First-principles data

Task: estimate the r2SCAN result for Mg2ScTaN4 (P2/m).
Answer: single-crystal elastic constant C46 -44.4 GPa

Q: What does r2SCAN give for Ti6Fe5Rh (Cmmm)?
A: The unscreened plasma frequency is 3.77 eV, the vF,rms is 4.10 ×10⁵ m/s, the ρλ is 15.5 ×10⁻¹⁶ Ω m², the min. plasma freq. is 3.68 eV, the maximum Drude plasma frequency is 3.89 eV and the resistivity–mean free path product along the best axis is 14.5 ×10⁻¹⁶ Ω m².